Calculated properties

* scandium zirconium nitride (Sc₆Zr₂N) [#164], (022̄1)-oriented surface: r2SCAN work function φ 3.5 eV
* scandium zirconium nitride (ScZr₂N₃) [#71], (010)-oriented surface: r2SCAN work function φ 1.9 eV
* hafnium tantalum carbide (Hf₂Ta₂C₃) [#166], (101̄7)-oriented surface: r2SCAN work function φ 4.0 eV
* titanium lead carbide (Ti₃PbC₂) [#194], (0001)-oriented surface: r2SCAN work function φ 4.6 eV